| compound | space group | case | theory | result | observed |
|---|---|---|---|---|---|
| NO₂Cl (nitryl chloride) | P2₁ | - | optB86b-vdW | volume 18 Å3/atom | - |
| orthorhombic calcium chloride | Pnnm | temperature: 300 | Boltzmann equation in PET-MAD, on a structure that the potential relaxed and DFT didn't | orientationally averaged κph at room temperature from the BTE with MLIP force constants 1.82 W m⁻¹ K⁻¹; lattice thermal conductivity along the most conductive direction at room temperature from the Boltzmann transport equation with a machine-learned potential 1.94 W m⁻¹ K⁻¹; lowest directional lattice thermal conductivity at room temperature from the Boltzmann transport equation with a machine-learning interatomic potential 1.62 W m⁻¹ K⁻¹; κL anisotropy (max/min) at room temperature from the phonon BTE with an ML potential 1.20; orientation-averaged phonon thermal conductivity at room temperature excluding phonon-isotope scattering (BTE with MLIP force constants) 1.84 W m⁻¹ K⁻¹; mean relative phonon linewidth at room temperature (BTE, machine-learning potential) 4.9 % | thermal conductivity 0.04 W/(cm K) |
| PdLiH₃ | Pm3̄m | - | r2SCAN | net magnetization 0.0 μB/atom | - |
| LiBH₄ (lithium tetrahydroborate) | F4̄3m | - | rev-vdW-DF2 | enthalpy of formation -0.3 eV/atom | LiBH4 (Pnma): formation enthalpy -190.8 kJ/mol (298 K) |